Crystal & Space group & Functional & Result \\
\hline
LuNi$_3$Si$_2$ & P6/mmm, no. 191 & r²SCAN & V/N 13.4 Å³ per atom \\
LaAu$_2$ & Cmmm, no. 65 & GGA-PBEsol & V/N 23.2 Å³ per atom \\
TlMgBiI6 & P312 & HSE & V/N 44.7 Å³ per atom \\
EuZn$_{2}$Sb$_{2}$ & P-3m1, No. 164 & HSE & electronic density of states near the Fermi level (within about 0.2 eV) 0.026 states/eV per atom; spin polarization near the Fermi level 57.60 %; largest single-site spin moment (m$_{max}$) 6.717 μB \\